| Crystal | Symmetry | System | Theory | Remark | Result |
|---|---|---|---|---|---|
| zirconium trialuminide (Al$_3$Zr) | I4/mmm, tetragonal | suspended (001)-oriented film, 1.94 nm in thickness,, D023 structure, 13 atomic layers, both faces Al-terminated and cut 2.14 Å above the next Al/Zr layer | PBEsol on rescaled r2SCAN geometries | this method missed its lab check on elements' work functions | work function 4.21 eV |
| Al$_3$Ir | P6$_3$/mmc, hexagonal | unsupported nanowire of diameter 0.79 nm with its axis along [10-10], made, 24 atoms per repeat, as Al18Ir6 | r²SCAN | this method missed its lab check on elements' work functions | work function 4.43 eV |
| TaSi2 | P6222 | free-standing 1 nm diameter [0001] nanowire, 36 atoms per repeat, as Ta12Si24 | RPBE on rescaled r2SCAN geometries | this method missed its lab check on elements' work functions; partly reconstructed from the ideal cut | work function 4.38 eV |
| H-covered NbN(100) at a coverage of 15.5 H atoms/nm², starting from the clean surface | - | 0.78 nm² cell | RPBE//r2SCAN+rVV10 | a rebuilt layer, which a real surface needn't reach | work function 2.96 eV; work function change upon surface modification -0.04 eV |
| F-covered ZrN(100) at a coverage of 14.3 F atoms/nm², starting from the clean surface | - | 0.84 nm² cell | r2SCAN+rVV10 | a rebuilt layer, which a real surface needn't reach; the slab may be too thin | work function 5.92 eV; work function change upon surface modification 3.63 eV |
| S-covered Ru(10-10) at a coverage of 6.5 S atoms/nm², starting from the clean surface | - | 0.92 nm² cell | r2SCAN+rVV10 | r2SCAN+rVV10's magnetism here may be an artefact; this method missed its lab check on level shifts | work function 5.14 eV; work function change upon surface modification 0.28 eV |
| Al3Hf | I4/mmm | free-standing 0.7 nm thick (112) film, D022 structure, 3 atomic layers | PBEsol on rescaled r2SCAN geometries | this method missed its lab check on elements' work functions | work function 4.12 eV |
| F-covered Au(111) at a coverage of 27.5 F atoms/nm², starting from the clean surface | - | 0.87 nm² cell | rev-vdW-DF2//r2SCAN+rVV10 | a rebuilt layer, which a real surface needn't reach; r2SCAN+rVV10 missed its lab check on level shifts | work function 7.64 eV; work function change upon surface modification 2.20 eV |
| osmium monosilicide (OsSi) | Pm-3m, cubic | suspended (110)-oriented film, 1.25 nm in thickness,, 6 atomic layers | r²SCAN | this method missed its lab check on elements' work functions | work function 5.06 eV |
| Re | P63/mmc | free-standing 0.74 nm diameter [0001] nanowire, 13 atoms per repeat | RPBE on rescaled r2SCAN geometries | this method missed its lab check on elements' work functions | work function 4.25 eV |
| H-covered Co(0001) at a coverage of 6.3 H atoms/nm², starting from the clean surface | - | 0.63 nm² cell | r2SCAN+rVV10 | this method missed its lab check on level shifts | work function 5.01 eV; work function change upon surface modification -0.07 eV |
| F-covered Ag(100) at a coverage of 3.0 F atoms/nm², starting from the clean surface | - | 1.33 nm² cell | RPBE//r2SCAN+rVV10 | r2SCAN+rVV10 missed its lab check on level shifts | work function 4.78 eV; work function change upon surface modification 0.73 eV |
| Ni | Fm-3m | free-standing 1.2 nm thick (111) film, 6 atomic layers | RPBE on rescaled PBEsol geometries | this method missed its lab check on elements' work functions | work function 4.83 eV |
| titanium disilicide (TiSi$_2$) | Cmcm, orthorhombic | unsupported nanowire of diameter 0.45 nm with its axis along [100], made, 4 atoms per repeat, as TiSi3 | RPBE on rescaled r2SCAN geometries | this method missed its lab check on elements' work functions; partly reconstructed from the ideal cut | work function 3.92 eV |
| I-covered Rh(111) at a coverage of 4.0 I atoms/nm², starting from the clean surface | - | 0.75 nm² cell | rev-vdW-DF2//r2SCAN+rVV10 | r2SCAN+rVV10 missed its lab check on level shifts; r2SCAN+rVV10's magnetism here may be an artefact | work function 4.45 eV; work function change upon surface modification -1.00 eV |
| Pt2Si | I4/mmm | free-standing 0.92 nm diameter [110] nanowire, 24 atoms per repeat, as Pt16Si8 | r²SCAN | this method missed its lab check on elements' work functions; counted from a Fermi level inside its gap | work function 4.97 eV |
| Ir(100) slab with a BH adsorbate layer | - | 1.19 nm² cell | rev-vdW-DF2 | at best metastable in rev-vdW-DF2 | Φ at 23.5 adsorbates per nm² 4.33 eV; Bader net charge per adsorbed species (mean) at 23.5/nm² 0.18 e |
| CoSi$_2$(111) with Si–Co–Si trilayer termination and 3.6 I atoms nm⁻² adsorbed on the initially clean surface | - | 1.10 nm² cell | r2SCAN+rVV10 | - | work function 4.69 eV; work function change upon surface modification -0.64 eV |
| atomic oxygen adsorbed as a layer on Si/Ti-terminated Ti$_5$Si$_3$(0001) | - | 1.44 nm² cell | rev-vdW-DF2 | the surface itself rearranges; lies above a mixture of thinner and denser layers in rev-vdW-DF2; may be far too high, as forms that rebuild the surface were set aside | Φ at 18.1 adsorbates per nm² 5.31 eV; Bader net charge per adsorbed species (mean) at 18.1/nm² -1.40 e |
| initially bare cubic TaN(100), after adsorbing 7.8 O per nm² | - | 0.77 nm² cell | r2SCAN+rVV10 | a rebuilt layer, which a real surface needn't reach; r2SCAN+rVV10's magnetism here may be an artefact; the starting surface has a lower form | work function 4.26 eV |
| niobium arsenide (NbAs) | I4$_1$md, tetragonal | suspended (112)-oriented film, 0.68 nm in thickness,, 6 atomic layers, unlike faces with the top one Nb-terminated, with 3.2 F atoms/nm² adsorbed in an ordered layer on the top face | RPBE on rescaled r2SCAN geometries | this method missed its lab check on elements' work functions | work function Φ averaged over both faces 4.31 eV |
| titanium aluminide (TiAl) | P4/mmm, tetragonal | suspended (111)-oriented film, 2.31 nm in thickness,, indices of the four-atom cell, 10 atomic layers | PBEsol on rescaled r2SCAN geometries | this method missed its lab check on elements' work functions | work function 4.38 eV |
| hafnium disilicide (HfSi$_2$) | Cmcm, orthorhombic | suspended (010)-oriented film, 3.16 nm in thickness,, 21 atomic layers, both faces Si-terminated and cut 2.10 Å above the next Hf layer | PBEsol on rescaled r2SCAN geometries | this method missed its lab check on elements' work functions | work function 5.27 eV |
| hafnium mononitride (HfN) | Fm-3m, cubic | unsupported nanowire of diameter 0.6 nm with its axis along [110], made, 8 atoms per repeat, as Hf4N4 | PBEsol on rescaled r2SCAN geometries | this method missed its lab check on elements' work functions | work function 3.54 eV |
| Pt$_2$Al$_3$ | P-3m1, trigonal | suspended (0001)-oriented film, 2.08 nm in thickness,, 20 atomic layers, both faces Al-terminated and cut 0.97 Å above the next Pt layer | r²SCAN | this method missed its lab check on elements' work functions | work function 4.32 eV |